When Lu substituting for V (5-fold site) in V2O5 (P-1) (1 in 8) is calculated with PBEsol, the total spin magnetic moment of the cell is 0.000 μB and the maximum site-projected spin moment is 0.000 μB.
When gold on the molybdenum site in scheelite-type barium molybdate (1 out of 4) is calculated with r²SCAN, the total spin magnetic moment of the cell is 3 μB and the maximum site-projected spin moment is 0.591 μB.